Calculated properties

r2SCAN+rVV10 predicts that CsRbAl2Te4 in C2/c has a density of 4.27 g/cm³, an energy above competing phases of 3 meV/atom and a cohesive energy of 3.38 eV/atom.